Simulation summary

Compound & Space group & System & Functional & Remark & Result \\
\hline
Hf$_2$NiP & P2$_1$/m, No. 11 & r2SCAN structure, axes b < a < c & r²SCAN+SOC & - & ρλ product (constant mean free path, from the direction-averaged conductivity) 19.3 ×10⁻¹⁶ Ω m² \\
B at the coincidence interface of Mo(001) with TiN(001) & - & most stable site, one solute atom per 0.79 nm², matched at 8:9 surface cells, rotated by 45°, TiN strained by -0.7% and -0.7% & DFT-r2SCAN & an idealized interface, with no sites tried inside the TiN & r$_{min}$(B–Ti) measured from the solute 2.49 Å; r$_{min}$(B–Mo) measured from the solute 2.49 Å; atoms-in-molecules (AIM) charge of the B solute atom -1.15 e; site volume of the B solute from Voronoi tessellation 13.1 Å3 \\
amorphous In-Zn oxide (In:Zn = 5:1) & - & O atom (bonded to 2 In and 2 Zn; 3.30 Å from the defect) at interstitial H (charge -1; as H on metal; nearest metals In at 1.9 Å, In at 1.9 Å, Zn at 2.8 Å, Zn at 2.9 Å and In at 3.1 Å) & HSE06 on r²SCAN geometries & such values missed their lab check; a learned potential made the glass; usually not the lowest form at this charge; includes a lasting rearrangement of the glass & ¹⁷O C_Q -1.88 MHz \\
Pt5AgSi & P4/mmm & r2SCAN structure & HSE06 + Boltzmann transport with a constant mean free path & the same calculation in r2SCAN missed its lab check; the mean Hall coefficient's sign depends on the scattering that is assumed; may not be converged & low-field ordinary Hall constant at 295 K for a field applied along the a direction (positive if hole-like) 0.557 ×10⁻¹⁰ m³/C; ordinary Hall coefficient R$_0$ in the low-field limit (T = 295 K, H ∥ c, negative for electrons) 0.127 ×10⁻¹⁰ m³/C; ordinary Hall coefficient R$_0$ in the weak-field limit at 295 K, averaged over directions (negative for electron-like carriers) 0.414 ×10⁻¹⁰ m³/C \\
clean Ru(0001) surface & - & reaction Ru(tmm)(CO)3 → C7H5O3Ru* + H* (by C-H scission; Ru(tmm)(CO)3 = tricarbonyl(trimethylenemethane)ruthenium) at a full inhibitor layer of ethanethiol (bound by EtSH → C2H5S* + ½ H2; 6.3 per nm²), 1.57 nm² cell, gas at 10 Pa & transition-state theory on optB88-vdW//r²SCAN+rVV10 & not checked against measurements; a higher saddle may lie on the way; assumes that the H is carried off; the inhibitors move aside, over an unknown barrier; with estimated vibrations & log10 of the net turnover frequency in s⁻¹ at 150 °C, neglecting competing reactions -31.9; log10 of the net turnover frequency in s⁻¹ at 250 °C, neglecting competing reactions -26.0; log10 of the net turnover frequency in s⁻¹ at 350 °C, neglecting competing reactions -22.0 \\
sellaite (magnesium difluoride) & - & W$_\text{Mg}$ defect & DFT-r2SCAN & - & tungsten Bader net charge at a total defect charge of +4 3.55 e; tungsten Bader net charge at a total defect charge of +3 3.16 e; tungsten Bader net charge at a total defect charge of +2 2.71 e; tungsten Bader net charge at a total defect charge of +1 2.19 e; tungsten Bader net charge at a total defect charge of 0 1.56 e; tungsten Bader net charge at a total defect charge of -2 0.20 e \\
polar Pca2₁ phase of HfO$_2$ with 12.5 cat.% Gd and 12.5 cat.% Ta & - & stress-free, one quasi-random Hf24Gd4Ta4O64 cell & r²SCAN+rVV10 & - & mean strain-clamped static permittivity, electronic plus ionic 23.0; static dielectric tensor component ε$_{11}$ at fixed strain, with 1 along the long axis a 20.2; ε$_b$ at fixed strain (static) 25.3; polar-axis (c) static dielectric constant, strain-clamped 23.6 \\
non-crystalline Al$_2$O$_3$ layer over a non-crystalline In$_3$GaZn$_2$O$_8$ underlayer & - & Zn atom (bonded to 4 O at 1.92 to 2.09 Å; 2.3 Å from the defect's centre; 1.9 Å into the amorphous In3GaZn2O8 from the interface) at an O vacancy with added 2 H (charge +3; spin moment 1 μB; 1.9 Å into the amorphous In3GaZn2O8 from the interface) in a stack & r²SCAN ΔSCF on HSE06 geometries & atoms' shifts narrowly missed their lab check; one small model of the interface; the mean of any spin-split line; includes a wider rearrangement of the stack; the passivant doesn't stay bonded at the defect & E$_B$ − ⟨E$_B$⟩ for Zn 2p (average taken inside the amorphous In$_3$GaZn$_2$O$_8$ without the defect) 1.01 eV \\
vacuum-separated HfO$_2$ (001) slab containing 12 cation planes and constructed from the non-centrosymmetric orthorhombic structure (space group Pca2_1) & - & polar axis c, with 1 × (F⁻ added on the positive face and O replaced by F on the negative face) per 26 Å² cell & r²SCAN on r²SCAN+rVV10 geometries & not checked against measurements; rough, as the bare film leaves this phase & formation energy per surface charge pair from the bare film and HF, with H$_2$O as byproduct (negative values are favorable) -1.873 eV \\
reaction Ta(N(CH3)2)5(g) + 2 SiCl4(g) + 3/2 H2(g) → TaSi2(s) + 5 HCN(g) + 5 CH4(g) + 8 HCl(g) & - & - & RPBE//rev-vdW-DF2 & this method missed its lab check, putting depositions too far uphill & reaction energy (electronic) 8.72 eV; reaction free energy at 200 °C with each gas at 1 bar -2.21 eV; reaction free energy at 300 °C with each gas at 1 bar -4.22 eV; reaction free energy at 400 °C with each gas at 1 bar -6.22 eV \\
CH$_3$CHOH* → CH$_3$CHO* + H* on Ir(111) & - & - & harmonic transition-state theory on RPBE//rev-vdW-DF2 & - & log₁₀ of the forward rate constant k$_f$ (s⁻¹) at 200 °C 6.7; log₁₀ of the forward rate constant k$_f$ (s⁻¹) at 300 °C 7.8; log₁₀ of the forward rate constant k$_f$ (s⁻¹) at 400 °C 8.6; log10 of the reverse rate constant in s⁻¹ at 300 °C, per site at unit coverages 7.6 \\
OH-terminated amorphous Al$_2$O$_3$ (7.2 OH nm⁻²) & - & reaction [C8H17S]* + Mo(CO)6 → [C8H17S]Mo(CO)5* + CO at a full inhibitor layer of 1-octanethiol (bound by OctSH + OH* → C8H17S* + H2O; 4.5 per nm²), 1.11 nm² cell & r²SCAN+rVV10 & an unconfirmed saddle; one patch of a glass that a learned potential made; the slab has a lower form & q$_B$(reacting S, TS) from Bader charge analysis -0.72 e; q$_B$(reacting Mo, TS) from Bader charge analysis 1.45 e; q$_B$(reacting C, TS) from Bader charge analysis 1.06 e \\